First-principles data

Formula	Space group	Case	Method	Result
Y3ZnGa3Ge2	P-62m	(10-10) surface, 18.3 Å film	DFT-PBEsol	work function φ 3.10 eV
CdS (cadmium sulfide)	R3m	(11-20) facet, film 6.2 angstroms in thickness	DFT-r2SCAN	γ_surf 0.48 J m⁻²